r²SCAN gives AlCaGeH in P4/nmm a G-modulus of 34 GPa and a modulus of elasticity of 84 GPa.
r²SCAN gives Mn2TmO6 in P-31m a G-modulus of 70 GPa and a modulus of elasticity of 186 GPa.
r²SCAN gives AuSb in P63/mmc a G-modulus of 16 GPa and a modulus of elasticity of 46 GPa.
r²SCAN predicts that La5Sb3 in P63/mcm has a G-modulus of 30 GPa and a modulus of elasticity of 77 GPa.
r²SCAN gives Ti3Al2O in P4132 a G-modulus of 112 GPa and a modulus of elasticity of 271 GPa.
r2SCAN+U gives Ti6Ba2O13 in C2/m a G-modulus of 70 GPa and a modulus of elasticity of 178 GPa.
r²SCAN gives AlGa2AsSe3 in P1 a G-modulus of 30 GPa and a modulus of elasticity of 74 GPa.
r²SCAN gives Cr2Ba3O8 in R-3m a G-modulus of 35 GPa and a modulus of elasticity of 91 GPa.
r2SCAN+rVV10 gives arsenopyrite-type RuSbTe a G-modulus of 83 GPa and a modulus of elasticity of 203 GPa.
r²SCAN predicts that LiP in P21/c has a G-modulus of 29 GPa and a modulus of elasticity of 70 GPa.
r²SCAN predicts that Ga4Au3Ba in P4/mmm has a G-modulus of 23 GPa and a modulus of elasticity of 62 GPa.
r²SCAN predicts that Ta2Ba3O7 in I4/mmm has a G-modulus of 71 GPa and a modulus of elasticity of 184 GPa.
r²SCAN gives CoNbB2 in Pnma a G-modulus of 184 GPa and a modulus of elasticity of 452 GPa.
r2SCAN+U predicts that Ca2MnSbO6 in P21/m has a G-modulus of 81 GPa and a modulus of elasticity of 205 GPa.
r2SCAN+U gives SrCuS2O6 in C2/c a G-modulus of 27 GPa and a modulus of elasticity of 70 GPa.
r²SCAN gives IrZr in Cmcm a G-modulus of 69 GPa and a modulus of elasticity of 186 GPa.